Computed values

the sublimation 1/2 Cu2(C10H21N2)2(s) → CuC10H21N2(g) (C10H21N2 has SMILES CCC(C)N=C(C)[N-]C(C)CC), molecular crystal, space group C2/c, 2 formula units per primitive cell, an ordered model of a disordered crystal | rev-vdW-DF2 (remark: this method missed its lab check on differences between like compounds; the crystal's structure is less sure, from a coarse mesh) | change in zero-point energy on sublimation: -6.8 kJ/mol
bare Ru(0001) surface, reaction Hf(MeCp)2Me(OMe) → C14H19HfO* + H* (by C-H scission; Hf(MeCp)2Me(OMe) = methoxo(methyl)bis(methylcyclopentadienyl)hafnium) at a full inhibitor layer of acetic acid (bound by AcOH → C2H3O2* + ½ H2; 7.6 per nm²), less one molecule per cell,, at a gas pressure of 10 Pa, in a 1.57 nm² simulation cell | transition-state theory on rev-vdW-DF2//r2SCAN+rVV10 (remark: not checked against measurements; with estimated vibrations) | Arrhenius activation energy of the reaction from the adsorbed state (250 °C): 1.82 eV | log10 of the rate constant of the reaction from the adsorbed state in s⁻¹ (250 °C): -7.0 | log10 of the reaction probability per collision (250 °C): -21.9
InGaZnO4 (amorphous, quench rate = 3 K/ps), O atom (bonded to 2 Ga and 2 Zn; 3.43 Å from the defect) at interstitial H (charge -1; as a hydroxyl; nearest metals Ga at 2.4 Å, Ga at 2.5 Å, Zn at 2.5 Å, Ga at 2.6 Å and In at 2.7 Å) | HSE06 on r2SCAN geometries (remark: such values missed their lab check; a learned potential made the glass; metals trap two of the electrons, and in HSE06 such forms are almost never as stable as charge +1; includes a lasting rearrangement of the glass; the sign means little, as η is near 1) | quadrupole coupling C_Q of ¹⁷O: 2.59 MHz
amorphous In-Ga-Zn oxide (In:Ga:Zn = 3:2:1), O atom (neighbours Ga at 1.80 Å (which has 3 O), In at 2.13 Å (6 O), In at 2.61 Å (6 O); 3.09 Å from the defect) at an O vacancy (charge +1; the missing O was bonded to 2 In and 2 Ga; nearest metals Ga at 1.8 Å, Ga at 1.9 Å, In at 2.2 Å, In at 2.4 Å and Ga at 3.5 Å) | LAK on r2SCAN geometries (remark: not checked against measurements; a learned potential made the glass; this form is never the stable one in HSE06) | isotropic ¹⁷O hyperfine coupling: -50.2 MHz | principal ¹⁷O hyperfine value (smallest in size): -37.2 MHz | principal ¹⁷O hyperfine value (middle in size): -37.3 MHz | principal ¹⁷O hyperfine value (largest in size): -76.1 MHz
amorphous In-Ga-Zn oxide (In:Ga:Zn = 3:1:1), In atom (neighbours O at 2.07, 2.07, 2.16, 2.19 and 2.37 Å; nearest metal In at 3.32 Å; 2.62 Å from the defect) at an O vacancy (charge +1; the missing O was bonded to 4 In; nearest metals In at 2.1 Å, In at 2.2 Å, In at 2.6 Å, In at 2.6 Å and In at 3.7 Å) | LAK on r2SCAN geometries (remark: not checked against measurements; a learned potential made the glass; the structure isn't a minimum in HSE06; it may ionize in a larger cell; the isotropic part lacks core polarization; this form is never the stable one in HSE06) | isotropic ¹¹⁵In hyperfine coupling: 95.0 MHz | principal ¹¹⁵In hyperfine value (smallest in size): 92.0 MHz | principal ¹¹⁵In hyperfine value (middle in size): 94.0 MHz | principal ¹¹⁵In hyperfine value (largest in size): 99.0 MHz
zinc-blende SiGe (F-43m), N on Si's site, an ordered alloy, charge -1, atom: Ge with 1 N at 1.95 Å and 3 Si at 2.39 to 2.47 Å, 1.9 Å from the defect | r2SCAN ΔSCF (remark: such values missed their lab check; metastable, as the same atoms form a lower defect; one k-point can split like atoms by about 0.3 eV) | core-level Ge 2p binding-energy shift (relative to the perfect crystal): 0.21 eV | initial-state part of the Ge 2p shift (relative to the perfect crystal): 0.10 eV | final-state (screening) part of the Ge 2p shift (relative to the perfect crystal): 0.11 eV
atomic F adsorbed on fluorinated monoclinic ZrO2(001), with 7.5 bridging F per nm², coverage of 0.93 nm⁻² | ωB97M-V//r2SCAN+rVV10 (remark: not checked against measurements) | adsorption energy (negative if bound): -1.97 eV | adsorption energy (against half a free F2 molecule): -1.15 eV
amorphous TiO2 with 4.1 OH per nm², reaction [C5H7O2]* + Ru(tmm)(CO)3 → [C5H7O2]Ru(tmm)(CO)2* + CO (Ru(tmm)(CO)3 = tricarbonyl(trimethylenemethane)ruthenium) at a full inhibitor layer of acetylacetone (enol) (bound by Hacac + OH* → C5H7O2* + H2O; 2.0 per nm²), less one molecule per cell,, 1.46 nm² cell, gas at 10 Pa | transition-state theory on HSE06-D3(BJ)//r2SCAN+rVV10 (remark: not checked against measurements; an unconfirmed saddle; one patch of a glass that a learned potential made; with estimated vibrations) | log10 of the rate constant of the reaction from the adsorbed state in s⁻¹ (250 °C): -6.8
Ca3Ag8 (No. 229), r2SCAN-optimized geometry | LAK | product ρλ of resistivity and mean free path (constant mean free path): 19.5 ×10⁻¹⁶ Ω m²
Nb2P5 (No. 62) | rev-vdW-DF2 (remark: not checked against measurements) | energy of formation (from solid Nb and black phosphorus): -0.62 eV/atom
vaporization of solid Os3(CO)12 to Os3(CO)12(g), molecular solid, P21/c, 4 f.u. per primitive cell | r2SCAN+rVV10//rev-vdW-DF2 (remark: the same calculation in rev-vdW-DF2 missed its lab check on differences between like compounds) | static sublimation energy (no vibrations): 142.8 kJ/mol | sublimation enthalpy at 298 K: 137.1 kJ/mol
Mo(110) with one threefold-site O atom per two top-layer Mo atoms (2×1 periodicity), Ti atom (in C6H18N3Ti; bonded to 3 N, and to 2 O of the surface) of the adsorbed product of the step Ti(NMe2)4 → Ti(NMe2)3* + NMe2*, surface coverage 0.89 nm⁻² | r2SCAN on r2SCAN+rVV10 geometries (remark: the product may have lower forms) | Bader charge of Ti (ground state): 2.06 e | Bader charge of Ti (with the core hole, counting its charge): 1.71 e | adsorbate's gain of Bader electrons with the core hole (which overstates the charge transfer): 1.07
monoclinic hafnium oxide (No. 14), Cu_Hf, most stable configuration of each charge state | DD-r2SCAN (remark: the spin is unsure; not checked against measurements) | transition level above valence band (-1/-2): 2.06 eV | pressure coefficient of the transition level's height above the valence band (-1/-2): 30 meV/GPa | pressure coefficient of the transition level's depth below the conduction band (-1/-2): -22 meV/GPa
pristine Cu(100), ordered monolayer of the phosphonic acid C10H6F17O3P (R-PO(OH)2 → RPO3* + H2, R = 1H,1H,2H,2H-perfluorodecyl), areal density 2.25 nm⁻², 1-molecule supercell | BEEF-vdW on rev-vdW-DF2 geometries (remark: not checked against measurements) | reaction energy per molecule (from the uncoated surface and the gas, negative if favourable): -1.69 eV | work function of the uncoated surface: 4.73 eV
H-passivated Si(100)-2×1 surface made up of H–Si–Si–H dimers, band of the Si-Si stretch of Si bonded to C, two O and Si (mixed with the motion of the slab's own bonds; one mode per cell) at the reacting site after the step Si-H* + Si(nPr)(OMe)3 → Si-Si(nPr)(OMe)2* + MeOH, in-plane cell area of 1.2 nm² | r2SCAN+rVV10 (remark: not checked against measurements; this method's intensities are noisy on Si and Ge, and weak ones by twofold or more; the product may have lower forms) | infrared intensity (per cell, field normal to the surface): 8.4 km/mol
the reaction CHCHCHCHCHO* → CHCHCHCHCO* + H* on Rh(111) | harmonic transition-state theory on RPBE//rev-vdW-DF2 | log10 of the forward rate constant in s⁻¹ (200 °C): 10.8 | log10 of the forward rate constant in s⁻¹ (300 °C): 11.2 | log10 of the forward rate constant in s⁻¹ (400 °C): 11.5 | log10 of the backward rate constant in s⁻¹ (300 °C, per site at unit coverages): 6.1
SiCl4 adsorbed on C54-TiSi2(111) with Si termination | detailed balance with unit sticking on rev-vdW-DF2 (remark: this method missed its lab check on binding energies) | log10 of the desorption rate constant in s⁻¹ (200 °C): 12.2 | log10 of the desorption rate constant in s⁻¹ (300 °C): 12.7 | log10 of the desorption rate constant in s⁻¹ (400 °C): 13.1
gas-phase oxidative-addition pathway from RhCl(CO) + SiH2Cl2 to RhH(SiHCl2)Cl(CO) | ωB97X-D3(BJ) | Hirshfeld charge on the Rh in the first reactant: 0.40 e | Si-H distance (reacting bond in the second reactant): 1.47 Å | Si-H Mayer bond order (reacting bond in the second reactant): 0.94 | Hirshfeld charge on the Si in the second reactant: 0.35 e
bare TiN(100) vs. amorphous SiO2 (4.1 OH nm⁻²), initial uptake of HfCl4 after the inhibitor pyridine (100 Pa; a full layer wherever it stays), precursor pressure at the surface 10 Pa | transition-state theory on optB88-vdW//r2SCAN+rVV10 (no better than guessing on published processes) (remark: r2SCAN+rVV10 missed its lab check on sticking probabilities; first steps on ideal surfaces, not a film's selectivity; one patch of a glass that a learned potential made; the limits are for a further step that takes 1 s or no time; the slab has a lower form; this approach missed its lab check on selectivity; uptake on TiN(100) is rough) | lower limit of log10 of the uptake rate on TiN(100) over that on SiO2 (250 °C): -19.8 | lower limit of log10 of the uptake rate on TiN(100) over that on SiO2 (350 °C): -19.2 | upper limit of log10 of the uptake rate on TiN(100) over that on SiO2 (250 °C): -18.2 | upper limit of log10 of the uptake rate on TiN(100) over that on SiO2 (350 °C): -15.8
solution-phase equilibrium [Pt(OH)3(H2O)3]⁺ ⇄ [Pt(OH)4(H2O)2] + H⁺ (solvent: water) | PBE0-D3(BJ)/SMD//B3LYP-D4 with no outer waters and a literature proton hydration energy (remark: the same calculation in ωB97M-V/SMD missed its lab check; the method's mean absolute error on like measurements is 4.1 log units) | pKa at 25 °C: 2.8
gas-phase reaction SnH3(hmds) → SnH3 + hmds, hmds: bis(trimethylsilyl)amido | ωB97M-V//PBE0-D3(BJ) (remark: not checked against measurements) | bond dissociation enthalpy at 298 K: 335.3 kJ/mol | Gibbs energy of reaction at 298 K and 1 bar: 279 kJ/mol | Gibbs energy of reaction at 500 K and 1 bar: 240 kJ/mol | Gibbs energy of reaction at 700 K and 1 bar: 203 kJ/mol
α-AlF3(01-12) with one added AlF3 unit, ligand transfer F* + GaCl3 → Cl* + GaFCl2, which hands Cl to the added Al atom (originally bonded to 5 F), 1.92 nm² cell | ωB97M-V//r2SCAN+rVV10 (remark: r2SCAN+rVV10 missed its lab check on barriers; a higher saddle may lie on the way; a lower path may exist; the barrier may be largely the molecule's release from another site) | activation barrier (from the adsorbed state): 2.04 eV | transition-state energy (relative to the separated reactants): 0.09 eV | reverse barrier (from the adsorbed products): 1.01 eV | overall barrier (largest rise from any state to a later one, desorption included): 2.59 eV
wurtzite Al0.67Sc0.33N with P on 4.17% of the anion sites, stress-free, one quasi-random Al32Sc16P2N46 cell | PBEsol | longitudinal sound speed along c at open circuit: 8.67 km/s
Ni at the Σ5 (310)[001] symmetric tilt grain boundary in fcc Ag, one solute atom per 1.07 nm² | r2SCAN (remark: only its sign was checked against measurements) | Rice-Wang change in the work of separation per solute atom (negative if embrittling) (solute left where the cleavage finds it): 0.66 eV | change in the work of separation per area (solute left where the cleavage finds it): 0.10 J/m²